Sn₃Si₄Ge₂C₃ [Cm]
functional: LAK
remark: doubtful: it includes the strain energy of another functional's geometry
ΔH_mix relative to SnGe₂C (R3m) and SnSi₂C (R3m): 43.07 meV atom⁻¹